First-principles data

Formula	Symmetry	Case	Functional	Surface energy per unit area [J m-2]
RbReO4	Pnma	(102) surface	r2SCAN+rVV10	0.3